When KB2F7 [Pc] is calculated with r2SCAN, of the electrons alone, at long wavelengths, the optical anisotropy Δn is 0.015 and the index of refraction is 1.338.